Calculated properties

Task: estimate the PET-OMat-S (machine-learned potential) result for ZrTaTi₂Si₄ [Pmm2].
Answer: lowest zone-centre optic mode frequency (negative when imaginary) 36.08 cm^-1

Task: estimate the PBE+D3(BJ) result for CdGeBr₆ [R3].
Answer: ΔHf -0.82 eV atom⁻¹

Task: estimate the rigid-ion Morse (force field) result for BaSr2Ti3O9 [P-3m1] (+1.5% biaxial strain in the (0001) plane).
Answer: average volume per atom 12.6 A^3/atom

Task: estimate the DFT-LDA result for TaNbCSi [R3m].
Answer: ΔHf -0.49 eV atom⁻¹

Task: estimate the r2SCAN meta-GGA result for ZnSnN2 [P3m1].
Answer: average volume per atom 13.6 A^3/atom

Task: estimate the DFT (PBE) result for rock-salt scandium arsenide.
Answer: cell parameter a 5.482 Å, crystallographic density Dx 4.834 g cm⁻³ and average nearest-neighbour interatomic distance 2.741 Å
Experimentally, it has a = 5.48 Å (NaCl type).

Task: estimate the WC result for an isolated sheet of NbWZrS₆ (same cell size and shape as NbWReS₆).
Answer: DOS within ~0.2 eV of EF 0.417 states/eV per atom

Task: estimate the B3LYP result for ordered PbS₀.₂₅Se₀.₇₅ [Pmm2].
Answer: computed energy band gap 1.44 eV

Q: What does DFT (PBEsol) give for InB2AlP4 [Amm2]?
A: The average volume per atom is 16.6 A^3/atom.

Q: What does DFT (PBEsol) give for LuHgAlC₂ [P4̄m2] (remark: doubtful: it includes the strain energy of another functional's geometry)?
A: The ΔHf is 0.60 eV atom⁻¹.

Q: What does DFT (PBEsol) give for InAlO3 [R32] (-1% biaxial strain in the (10-10) plane)?
A: The average volume per atom is 10.4 A^3/atom.

Q: What does DFT (PBE) give for Ba₂Ti₂N₃F₃ [Cm] (+1.6% (010) biaxial strain)?
A: The first-shell F bond distance (max.) is 2.148 Å and the out-of-plane strain ε⊥ for the (010) orientation is -0.588 %.

Task: estimate the PET-OMat-S (machine-learned potential) result for Ti₂TaWRu₄ [P4/mmm] (remark: without LO-TO splitting).
Answer: ω_max(Γ) 262 cm^-1

Q: What does r2SCAN meta-GGA give for lanthanum disilicide [P4₁32] (remark: without LO-TO splitting)?
A: The ω_max(Γ) is 410 cm^-1.

Task: estimate the DFT (PBE) result for 4H-SiC [P63mc] (+1.5% biaxial strain in the (0001) plane).
Answer: strain energy 8.237 meV per atom and avg. in-plane stress (+ = tension) 8.193 GPa

Task: estimate the PET-OMat-S (machine-learned potential) result for MgZnSSe [P3m1] (+1% (0001) biaxial strain).
Answer: strain energy 1.404 meV per atom and avg. in-plane stress (+ = tension) 0.946 GPa

Task: estimate the DFT (PBEsol) result for NiPd [R3̄m] (same cell size and shape as NiCu).
Answer: total magnetic moment per atom 0.48 μB/atom

Q: What does rev-vdW-DF2 give for InBNP [P3m1]?
A: The average volume per atom is 14.9 A^3/atom.

Task: estimate the DFT-LDA result for ordered K₀.₅Na₁.₅Ga₃ [I4mm] (-3% (001) biaxial strain).
Answer: average volume per atom 21.8 A^3/atom

Q: What does PET-MAD-S 1.6 (machine-learned potential) give for LuSr₂VO₆ [P4/mmm]?
A: The lowest zone-centre optic mode frequency (negative when imaginary) is -427.5 cm^-1.

Q: What does GW (G0W0@PBE) give for wurtzite aluminum nitride?
A: The computed energy band gap is 5.63 eV.
Experimentally, it has a band gap of 6.2 eV (wurtzite, 300 K, direct).

Q: What does DFT (PBE) give for GaCrO3 [R3c] (on the lattice of InCrO3)?
A: The maximum local spin moment is 2.540 Bohr magnetons.

Q: What does PET-OMat-S (machine-learned potential) give for Ga₄N₃As [P3m1]?
A: The ΔHf is -0.23 eV atom⁻¹.

Task: estimate the DFT (PBEsol) result for CaZn₅O₆ [R3].
Answer: computed energy band gap 1.13 eV